formula & symmetry & system & theory & remark & result \\
\hline
CuGa2Te4 & I-42m & - & HISS & - & computed band gap 0.00 eV \\
Pd$_{2}$In & Pnma, No. 62 & - & r²SCAN & - & lattice constant a 5.674 Å; lattice constant b 4.222 Å; lattice constant c 8.273 Å; density 10.98 g/cm³; mean distance to the nearest neighbour 2.727 Å; shortest distance between two atoms 2.715 Å \\
Ti$_{3}$Ni$_{5}$ & P4/mmm, No. 123 & - & GGA-PBEsol & - & volume 12.3 Å³/atom \\
(110) IrNiSi surface & F$\bar{4}$3m, No. 216 & slab thickness = 7.7 Å & r²SCAN+rVV10 & - & density of states within about 0.2 eV of the Fermi level 0.588 states/eV per atom \\
MgTi$_{2}$Pd$_{9}$ & P4/mmm, No. 123 & - & HSE06 & - & density of states within about 0.4 eV of the Fermi level 0.359 states/eV per atom \\
RuCuZn$_{2}$ & - & (110) film, around 8 angstroms thick, outermost copper swapped out for silver & HSE06 & doubtful & work function 4.51 eV \\
ordered TiPtS$_{3}$Te$_{0.5}$Se$_{0.5}$ & P1, No. 1 & - & rev-vdW-DF2 & doubtful: it includes the strain energy of another functional's geometry & formation energy -0.89 eV/atom \\
ZrIr2Si & Cmcm & (001) surface, 6.9 Å film & v2-sregTM & - & work function 4.63 eV \\
Ga3Al4N7 & C2/m & Pb substituting for Al (site 2 of 2), 1 in 16 & LDA & doubtful: it includes the strain energy of another functional's geometry & substitution energy 8.15 eV \\
VRu2Zn & Immm & - & PET-OMAD-S (machine-learned potential) & - & bulk modulus 235 GPa \\
Nb5C4N & R-3m & neutral C vacancy (site 2 of 2), 40-atom cell, from the pure elements & GAM & doubtful: it includes the strain energy of another functional's geometry & formation energy -1.05 eV \\
GaAlBAs$_{3}$ & Cm, No. 8 & neutral point defect B$_{\mathrm{i}}$, periodic cell with 36 atoms & AM05 & doubtful & net spin moment of the cell 0.254 μB; largest spin moment on one atom 0.020 μB \\